Crystal	Space group	Method	Remark	Mixing energy relative to In2Ti2O7 and Tl2Ti2O7 in the C2/m structure [meV per atom]
monoclinic TlInTi2O7	C2	HSE06 hybrid DFT	doubtful: it includes the strain energy of another functional's geometry	-0.355